rearranged configuration of a-InGaZnO₄ with surface OH after HCl adsorption at 5.2 molecules/nm², 1.16 nm² cell; r2SCAN+rVV10 (remark: a rebuilt layer, which a real surface needn't reach; one patch of a glass that a learned potential made); mean bond distance from surface In carrying 1 added Cl to its back-bonded O neighbours, intact bonds, after modification 2.188 angstrom